## a-InGaZnO4 (cooling rate 3 K/ps), Ga atom (bonded to 4 O; 3.18 Å from the defect) at an O vacancy (charge +2; the missing O was bonded to 1 In, 1 Ga and 1 Zn; nearest metals Zn at 2.2 Å, Ga at 2.5 Å, In at 2.7 Å, Ga at 3.2 Å and In at 3.4 Å)
LAK on r2SCAN geometries results
remark: such values missed their lab check; a learned potential made the glass
C_Q (e²qQ/h) of ⁷¹Ga: 18.6 MHz